DFT results

rhombohedral ordered CdTe0.25S0.75 (R3m, #160) / a calculation of effective masses (r2SCAN on HSE06's structure, without spin-orbit coupling) (remark: or more) / effective hole mass mh* along the direction of largest mass: 50 m0
chalcopyrite silver gallium sulfide (I-42d, #122) / r2SCAN meta-GGA / effective hole mass mh* along the direction of largest mass: 1.30 m0 / energy separation between the highest and second-highest valence bands at the VBM k-point: 0.28 eV / smallest separation ΔE_min to the next band for near-edge hole states: 0.22 eV / abs(Ev↑ − Ev↓): 0.00 eV